{"formula": "BaCo4InO7", "sg": "F-43m", "xc": "PBEsol", "formation enthalpy [eV atom⁻¹]": -1.29}
{"formula": "BaSr2Mg3O6", "sg": "C2", "case": "+3% shear strain between [100] and [010]", "xc": "r2SCAN+D3(BJ)-ATM+SOC", "conduction-band effective mass [m_e]": 0.43}
{"formula": "Al2In4Sb3As3", "sg": "P-4m2, #115", "case": "+1.2% biaxial strain in the (001) plane", "xc": "PBEsol", "remark": "doubtful", "absorption index k at 589 nm": 1.319}
{"formula": "Be2Cd3Se3Te2", "sg": "R3m, #160", "case": "at 4 GPa", "xc": "r2SCAN", "a-axis length [Å]": 3.816, "c-axis length [Å]": 48.95, "ρ [g cm⁻³]": 6.838, "mean distance to the closest neighbouring atom [Å]": 2.699, "average distance from the Be site to its 6 nearest neighbors [Å]": 2.585}
{"formula": "Al2YLa", "sg": "P4/mmm, #123", "xc": "r2SCAN", "density of states N(E) averaged over approximately E_F ± 0.2 eV [states/eV per atom]": 0.335, "average electron speed at the Fermi level [10⁵ m/s]": 5.258}
{"formula": "Pt2PdCo5", "sg": "R3m, #160", "case": "on the lattice of Co5PdNi2", "xc": "r2SCAN", "density of states N(E) averaged over approximately E_F ± 0.2 eV [states/eV per atom]": 0.833, "spin polarisation near the Fermi level [%]": -57.06, "largest local spin magnetic moment μ_spin [μ_B]": 1.996}
{"formula": "CuCo7", "sg": "Fm-3m, #225", "case": "on the lattice of Pd7Cu", "xc": "BEEF-vdW", "density of states N(E) averaged over approximately E_F ± 0.2 eV [states/eV per atom]": 1.664, "spin polarisation near the Fermi level [%]": -78.99, "polycrystalline shear modulus in the Voigt-Reuss-Hill approximation [GPa]": 16.57, "E_Hill [GPa]": 36.90, "elastic tensor component C11 [GPa]": 24.94, "elastic tensor component C12 [GPa]": 11.40}
{"formula": "Ga2Ru3Nb3", "sg": "R3m, #160", "xc": "r2SCAN+SOC", "density of states N(E) averaged over approximately E_F ± 0.2 eV [states/eV per atom]": 0.681}
{"formula": "WS3", "sg": "Pbcn", "case": "at 1 GPa", "xc": "HSE06+D3(BJ)", "calculated bandgap [eV]": 1.29}
{"formula": "VOCl (vanadium(III) oxide chloride)", "case": "nanosheet", "xc": "HSE06", "magnetization M [μB per atom]": 0.67}
{"formula": "Hf2VPb", "sg": "P4/mmm", "xc": "PBEsol", "V/N [A^3/atom]": 19.6}
{"formula": "PbAu3Sr", "sg": "P4/nmm, #129", "case": "on the lattice of SrAu3Ge", "xc": "r2SCAN+rVV10+SOC", "density of states N(E) averaged over approximately E_F ± 0.2 eV [states/eV per atom]": 0.413}